Calculations on MoZn₇ (Fm3̄m, No. 225) with r²SCAN yield a magnetic moment of 0.00 μB/atom.

Calculations on Ta₈WOsSb₂ (P4̄m2, No. 115) with r2SCAN+rVV10 yield a magnetic moment of 0.00 μB/atom.

With r²SCAN, we obtain for Nb3W (Cmme) a magnetic moment of 0.00 μB/atom.

Calculations on CaLa₅ (P3̄m1, No. 164) with r²SCAN yield a magnetic moment of 0.00 μB/atom.

With r²SCAN, we obtain for Zr2N (P-3m1) (remark: the magnetic order is undecided) a magnetic moment of 0.18 μB/atom.

Calculations on TiV₄GeB₂ (I4/mcm, No. 140) with r²SCAN yield a magnetic moment of 0.00 μB/atom.

Calculations on In₂Ga₃O₇ (P6₃/mmc, No. 194) with r²SCAN yield a magnetic moment of 0.00 μB/atom.

With HSE06+D3, we obtain for WSeS (R3m) a magnetic moment of 0.00 μB/atom.

With r²SCAN, we obtain for α-NaAlO₂ (R3̄m, No. 166) a magnetic moment of 0.00 μB/atom.

Calculations on Pb₂LaCu₃O₇ (Pmmm, No. 47) with r²SCAN yield a magnetic moment of 0.00 μB/atom.

Calculations on GaTe (I4/mcm, No. 140) with r2SCAN+rVV10 yield a magnetic moment of 0.00 μB/atom.

In the lab, CrO2 (rutile, P42/mnm) shows a saturation moment per atom of 0.67 μB (magnetization). Calculations on CrO₂ (Pbcn, No. 60) with r²SCAN yield a magnetic moment of 0.67 μB/atom.

With r²SCAN, we obtain for Sc₃InO₆ (R3̄, No. 148) a magnetic moment of 0.00 μB/atom.

Calculations on ThCu₅Sn (Pnma, No. 62) with r2SCAN+rVV10 yield a magnetic moment of 0.00 μB/atom.

Calculations on BiScO₃ (R3c, No. 161) with HSEsol yield a magnetic moment of 0.00 μB/atom.

Calculations on Sn₄As₃Se (I4/mmm, No. 139) with r²SCAN yield a magnetic moment of 0.00 μB/atom.